1. rhombohedral thallium dysprosium telluride (TlDyTe2) [R-3m], (0001) slab, terminated by half a plane of Tl over Te, from the bulk band edges: DFT-HSE06 (remark: 4f levels left out) electron affinity 2.37 eV
2. tetragonal Ag2AlBSe4 [I-4], (110) slab, terminated by Se over AgAl, from the bulk band edges: DFT-HSE06 electron affinity 3.72 eV
3. triclinic Ag2CuAsO4 [P1], (112) slab, terminated by half a plane of O over O, O and O, from the bulk band edges: DFT-r2SCAN electron affinity 5.45 eV
4. Si2Te3S [Cm], (20-1) surface, ending in Te over S, from the bulk band edges: DFT-HSE06 electron affinity 4.29 eV
5. geikielite (MgTiO3) [R-3], (0001) surface, ending in Mg over 3 O, from the bulk band edges: DFT-HSE06 electron affinity 1.50 eV
6. MgNiO3 [R-3], (01-12) surface, ending in O over O and Mg, from the bulk band edges: r2SCAN+U electron affinity 4.95 eV
7. rhombohedral Rb3H6TeO6Cl3 [R-3c], (02-21) slab, terminated by H over O, H (out of HCl), HO2 (out of RbHO2) and Te, from the bulk band edges: DFT-r2SCAN electron affinity 2.52 eV
8. tetragonal silver copper aluminum sulfide (AgCuAl2S4) [I-42m], (103) slab, terminated by half a plane of Ag over S, from the bulk band edges: DFT-r2SCAN electron affinity 3.58 eV
9. orthorhombic strontium copper oxide (SrCuO2) [Cmcm], (111) slab, terminated by O over Cu, from the bulk band edges: DFT-r2SCAN electron affinity 2.93 eV
10. SnGe3Te4 [Pmn21], (010) surface, ending in 2 Ge over SnTe4, from the bulk band edges: r2SCAN+rVV10 electron affinity 3.74 eV
11. orthorhombic tantalum platinum sulfide (Ta2Pt3S8) [Pbam], (010) slab, terminated by S over Pt and S, from the bulk band edges: DFT-r2SCAN electron affinity 4.90 eV
12. orthorhombic bismuth indate [Pnma], (100) slab, terminated by 2 O over BiO, from the bulk band edges: DFT-r2SCAN electron affinity 3.13 eV